compound & symmetry & system & functional & result \\
\hline
La$_2$NBr$_2$F & Ibam & La vacancy & DD-RSH-CAM & (2+/3+) level relative to the valence band maximum 1.70 eV; (2+/3+) level's depth below the conduction band minimum 2.86 eV; (+/2+) level relative to the valence band maximum 2.51 eV; (+/2+) level's depth below the conduction band minimum 2.04 eV; (3−/+) level relative to the valence band maximum 2.63 eV; (3−/+) level's depth below the conduction band minimum 1.93 eV \\
VMgO$_3$ & Cmcm & neutral vanadium vacancy, at the V-rich extreme & r2SCAN+U & defect formation enthalpy ΔH$_f$ 6.8 eV \\